First-principles data

compound & space group & theory & remark & mixing enthalpy with respect to P312 CsZnInCl$_6$ and P312 CsZnInBr$_6$ [meV/atom] \\
\hline
CsZnInBr$_5$Cl & P1 & B1WC & doubtful: it includes the strain energy of another functional's geometry & 0.188 \\